- Mn2Pd6Au (#69): DFT (r2SCAN) electrons per atom (filled shells, Mn 3d) 5.4, band centre from the Fermi level (filled shells, Mn 3d) -3.08 eV, electrons per atom (filled shells, Pd 4d) 9.4, band centre from the Fermi level (filled shells, Pd 4d) -2.51 eV, electrons per atom (filled shells, Au 5d) 9.7, band centre from the Fermi level (filled shells, Au 5d) -4.63 eV